Calculated properties

Crystal; Symmetry; Case; Functional; Remark; Result
an adlayer of atomic Cl on Si-terminated Mo5Si3(110); -; 1.01 nm² cell; RPBE//rev-vdW-DF2; not checked against measurements; "mean formation energy per adsorbate (9.0 per nm², against Cl2(g)) -1.43 eV; mean formation energy per adsorbate (9.9 per nm², against Cl2(g)) -1.23 eV"
interstitial O in amorphous In-Ga-Zn-O with an In:Ga:Zn atomic ratio of 5:1:6; -; at a site where it rests at charge 0 as a peroxide ion, with O bonded to Zn at 1.97 Å, Zn at 1.99 Å, and O bonded to In at 2.15 Å, In at 2.24 Å; HSE06; "a learned potential made the glass; not checked against measurements, and a related check on crystals missed; a single hole may be bound too weakly; one site in one model"; effective correlation energy U -0.91 eV
hydroxyl-covered monoclinic HfO2(-111) with OH densities of 2.3 nm⁻² (terminal) and 2.3 nm⁻² (bridging); -; "O atom (in C3H5O2; bonded to C, and to Hf of the surface; one of 2 alike) of reacted EtCOOH (split into C3H5O2 (on Hf) and H (on O)), coverage 0.76 per nm²"; PBEsol ΔSCF on r2SCAN+rVV10 geometries; "not checked against measurements; other products may be lower"; core-level O 1s binding-energy shift (relative to O bonded to C in gaseous EtCOOH) -0.99 eV
(11-24) twinning boundary in the WC-type phase of MoP; -; -; r2SCAN + Landauer transport; this method missed its lab check on pure metals' clean boundaries; "specific resistance 1.44 fΩ m²; mean electron reflection probability 51.1 %; Landauer conductance per area 0.3550 ×10¹⁵ S/m²"
amorphous In-Ga-Zn oxide (In:Ga:Zn = 10:1:1); -; "O atom (bonded to 4 In; 3.73 Å from the defect) at an O vacancy (charge +2; the missing O was bonded to 3 In; nearest metals In at 2.3 Å, In at 2.3 Å, In at 2.5 Å, In at 3.1 Å and In at 3.2 Å)"; r2SCAN; "not checked against measurements; a learned potential made the glass; without the cell's charged background, about 0.2 eV higher per unit of positive charge; with the core hole its sign may differ"; "initial-state O 1s binding-energy shift (relative to its element's mean in the defect-free film) 0.16 eV; initial-state O 1s binding-energy shift (relative to the same atom without the defect) 0.01 eV"
otherwise H-covered Si(001)-2×1; -; "band of the umbrella of SiH3 bonded to Ge (mixed with the umbrella of SiH3 bonded to Si; one mode per cell) at the reacting site after the step Si2H6(g) → SiH3* + SiH3* (at the two atoms of one dimer (bare Si and bare Ge)), 2.4 nm² cell"; rev-vdW-DF2; the product may have lower forms; harmonic wavenumber 819 cm-1
dissociation step *(CH3)2NNH2 → *N(CH3)2 + *NH2 on the (110) facet of Mo; -; -; rev-vdW-DF2; this method missed its lab check; "activation barrier from the adsorbed reactant 0.34 eV; energy of the transition state relative to the gas-phase reactant -1.44 eV"
Ru(0001), with a quarter layer of O in hcp hollows (2×2); -; "N atom (in C6H18HfN3; bonded to 2 C and Hf, and to Ru of the surface) of the adsorbed product of the step Hf(NMe2)4 → Hf(NMe2)3* + NMe2*, coverage 0.99 per nm²"; r2SCAN+rVV10; the product may have lower forms; "shortest bond length N-C 1.47 Å; longest bond length N-C 1.48 Å; bond length N-Hf 2.13 Å; bond length N-Ru (to the surface) 2.35 Å; height above the adsorbate-free surface's top heavy atom 1.3 Å"
Cl-loss channel forming WF5⁻ in DEA to gaseous WF5Cl; -; -; PBE0-D3(BJ)//ωB97X-D3(BJ); not checked against measurements; thermochemical threshold energy at 0 K 1.04 eV
3C-SiC (F-43m) with As on 1.56% of the C sites (7.6×10²⁰ cm⁻³); -; periodic array of neutral dopants, at the undoped r2SCAN lattice, no spin-orbit coupling; TASK on r2SCAN geometries; the same calculation in HSE06 missed its lab check; "optical effective mass (undoped host with as many electrons in rigid bands) 0.322 m_e; unscreened plasma energy (undoped host with as many electrons in rigid bands) 1.80 eV"
the aqueous cleavage of the Si-N bond of Si(NH2)3-NHBH2 (a cluster model of SiBN) by OH⁻; -; 3 further explicit waters, etchant at 1 mol/L, associative path; LC-ωPBE-D3(BJ)/SMD//B3LYP-D4; "this method missed its lab check; the change with temperature is unreliable; ωB97M-V's Si-N barriers are far below those from measured etch rates"; log10 of the Eyring rate per bond in s⁻¹ (80 °C, 1 mol/L of etchant) -0.4
electron-impact ion-pair formation from gas-phase SeO2Br2 giving SeOBr2⁺ and O⁻; -; -; r2SCAN-D4//ωB97X-D3(BJ); not checked against measurements; thermochemical threshold energy at 0 K 11.14 eV
(101) surface of α-cristobalite SiO2 with a single-silanol density of 4.9 nm⁻²; -; "O atom (in C8H21HfN2O; bonded to H and Hf; accepting an H bond from O) of the adsorbed product of the step O-Hf(NEt2)3* + H2O → O-Hf(NEt2)2(OH)* + HNEt2 (earlier: Hf(NEt2)4 binds at O-H and loses NEt2 as HNEt2), coverage 0.61 per nm²"; r2SCAN ΔSCF on r2SCAN+rVV10 geometries; "its lab check passed, but had no case like this; the product may have lower forms"; "core-level O 1s binding energy (from the vacuum level of the adsorbate-free surface, calibrated to one measured line) 537.05 eV; core-level O 1s binding-energy shift (relative to the substrate's own line) -0.92 eV; initial-state part of the O 1s shift (relative to the substrate's own line) -0.73 eV; final-state (screening) part of the O 1s shift (relative to the substrate's own line) -0.19 eV"
wurtzite AlN doped with 16.7% Y on the cation sites; -; (0001) film at -1% biaxial strain, one quasi-random Al40Y8N48 cell; LDA; not checked against measurements; "static permittivity perpendicular to c (at fixed strain) 9.40; static permittivity along c (at fixed strain) 11.48"
gas-phase dissociative ionization e⁻ + NHEt → C2H5 + NH⁺ + 2 e⁻; -; parent molecule: ethylaminyl radical; ωB97M-V//ωB97X-D3(BJ); "not checked against measurements; a ground state's spin is unsure"; thermochemical threshold energy at 0 K 16.81 eV
pristine C54 TiSi2(001); -; "surface Ti atom (bonded to 8 Si, and to F of the adsorbate; 0.1 Å above the adsorbate-free surface's top heavy atom; one of 4 alike) beside reacted MoF6 (split into F4Mo (on Si and Ti) and 2 × F (on Ti)), coverage 0.64 per nm²"; RPBE ΔSCF on r2SCAN+rVV10 geometries; "its lab check passed, but had no case like this; the thin slab distorts; the surface is metastable, as it has a lower form; other products may be lower"; core-level Ti 2p3/2 binding-energy shift (relative to the substrate's own line) 0.87 eV
3.12 cat.% Si-doped tetragonal Hf0.5Zr0.5O2 (P42/nmc) with 3.12% uncompensated O vacancies per O site; -; stress-free, one quasi-random Zr16Hf15SiO62 cell; LDA; not checked against measurements; "shortest edge of the pseudocubic cell 5.006 Å; middle edge of the pseudocubic cell 5.013 Å; longest edge of the pseudocubic cell 5.082 Å"
gas-phase reaction GeH3(OH) → GeH2(OH) + H; -; -; a collision-limit estimate on ωB97M(2)//PBE0-D3(BJ); not checked against measurements; "log10 of an upper bound on the high-pressure rate constant in s⁻¹ (200 °C) -21.7; log10 of an upper bound on the high-pressure rate constant in s⁻¹ (300 °C) -15.0; log10 of an upper bound on the high-pressure rate constant in s⁻¹ (400 °C) -10.2"
an extra Cu atom in amorphous SiO2; -; charge -1, mean over cells' lowest sites; r2SCAN; "this method missed its lab check; a learned potential made the glass"; distance from Cu to its nearest atom 1.83 Å
*SiFI2 → *SiFI + *I on Mo3Si(110) (Si-terminated); -; -; optB88-vdW//rev-vdW-DF2; not checked against measurements; reaction energy (each species adsorbed separately) 0.15 eV
bare W(110) surface; -; ordered monolayer of the phosphonic acid C4H11O3P (R-PO(OH)2 → RPO3H* + ½ H2, R = butyl), 4.72 molecules per nm², 1 per cell; optB88-vdW on rev-vdW-DF2 geometries; "this kind of calculation missed its lab check; such changes were mostly too negative; noisy by about 0.05 eV"; change in work function on coating -3.13 eV
gas-phase dissociative ionization e⁻ + cyclohexene → C6H9⁺ (SMILES [CH]1C=CCCC1) + H + 2 e⁻; -; -; ωB97M-V//ωB97X-D3(BJ); -; thermochemical threshold energy at 0 K 10.42 eV
gold; No. 225; freestanding 3.06 nm thick membrane with (110) surface orientation, made, 21 atomic layers, 300 K, current along [1-10]; PBEsol + non-self-consistent spin-orbit coupling on rescaled r2SCAN geometries; not checked against measurements; "ballistic conductance per width 35.7 G₀/nm; ballistic conductance per cross-sectional area 0.912 ×10¹⁵ S/m²; ratio to the bulk's ballistic conductance per area 0.995; ratio to the bulk's conductivity (at the same constant relaxation time) 0.919"
attack of H3PO4 in water that splits the Ga–O bond of the anionic gallium silicate model cluster [Ga(OH)3–OSi(OH)3]⁻; -; 3 further explicit waters, etchant at 1 mol/L, a path on which the metal first binds the new group; r2SCAN-D4/SMD//B3LYP-D4; "this method missed its lab check; no saddle was found, so a constrained structure stands in for it; includes the metal's uptake of water; the metal may hold too few waters; forms with a further bridge, which can be much lower, were left out"; Gibbs energy of the third transition state relative to the separated reactants (Ga-O breaks, 25 °C) -18.8 kJ/mol
amorphous In-Ga-Zn-O (In:Ga:Zn = 1:4:1); -; "H atom (of a hydroxyl; nearest O at 0.993 and 1.68 Å; its O has Ga at 1.96 Å (which has 5 O), In at 2.26 Å (6 O)) at interstitial H (charge -1; as a hydroxyl; nearest metals Ga at 2.6 Å, In at 2.7 Å, In at 2.8 Å, In at 2.9 Å and Zn at 2.9 Å)"; HSE06 on r2SCAN geometries; "such values missed their lab check, which had only other elements; a learned potential made the glass; metals trap two of the electrons, and in HSE06 such forms are almost never as stable as charge +1; includes a lasting rearrangement of the glass"; "quadrupole coupling C_Q of ²H 0.206 MHz; field-gradient asymmetry η 0.04"
Si0.5Ge0.5(100)-(2×1), with one Cl on each dimer atom; -; etch step (*Ge)(*GeCl)(*Si)SiCl + Cl(g) → (*Ge)(*Si)SiCl2 + *GeCl• (Cl• breaking the Si-Ge dimer bond, from the Si side), 1.22 nm² cell; RPBE//r2SCAN+rVV10; "not checked against measurements; one random arrangement of the alloy; without the halogen atom's spin-orbit coupling"; "adsorption energy before reaction (negative if bound) -0.09 eV; reaction energy (from the separated reactants to the product) -1.10 eV"
interstitial N atom beneath the ZrSi2(021) surface with Si termination; -; axes c < a < b, 1.6 N atoms/nm², most stable site 2.58 to 5.16 Å deep; r2SCAN+rVV10 on rescaled rev-vdW-DF2 geometries; the same calculation in rev-vdW-DF2 missed its lab check on pure metals; "absorption energy (N taken from gaseous NH3 minus 3/2 H2, negative if exothermic) 2.06 eV; energy relative to N on the surface 2.25 eV"
ferroelectric orthorhombic (Pca2_1) HfO2 with 1.56% uncompensated oxygen vacancies (per O site); -; (001) film at -2% biaxial strain, Hf32O63 cell, uniform polarization reversal through the tetragonal structure; LDA; not checked against measurements; "switching barrier 77.2 meV per formula unit; energy of the reversed state relative to the start, with the dopants left in place 0.1 meV per formula unit; spontaneous polarization (half the charge switched along c) 62.7 μC/cm²"
InGaZnO4 (amorphous, bare surface); -; Si atom (bonded to H and 3 N, and to O of the surface) of intact adsorbed SiH(NMe2)3, coverage 0.86 per nm²; HSE06 ΔSCF on r2SCAN+rVV10 geometries; "not checked against measurements; one small patch, and a learned potential made the glass; at best metastable, as a reacted form is lower; a bond of the surface opens"; core-level Si 2p3/2 binding-energy shift (relative to Si bonded to H and 3 N in gaseous SiH(NMe2)3) 0.92 eV
gaseous WCl5(NHMe2)⁻; -; triplet, anion of: pentachloro(dimethylamine)tungsten; ωB97X-D3(BJ); -; zero-point energy 2.804 eV
Hf in place of Al at the 180° domain wall on (21-30) in wurtzite AlN; -; an IDB* with a kink every 2½ cells, whose step moves those kinks, charge +1, one defect per 123 Å² of wall; r2SCAN+rVV10; -; "shortest bond of Hf (at its best place at the wall) 2.00 Å; Bader charge of Hf (at its best place at the wall) 2.35 e; shortest bond of Hf (in its preferred domain) 2.02 Å; Bader charge of Hf (in its preferred domain) 2.34 e"
an isolated pair of neutral S and Tl atoms; -; lowest electronic state found, relative to the separate atoms; scalar-relativistic PBE0; not checked against measurements; "interaction energy (0.3 Å apart) 7617.2 eV; interaction energy (0.35 Å apart) 5141.2 eV; interaction energy (0.4 Å apart) 3580.7 eV; interaction energy (0.45 Å apart) 2548.3 eV; interaction energy (0.5 Å apart) 1855.3 eV; interaction energy (0.6 Å apart) 1050.3 eV"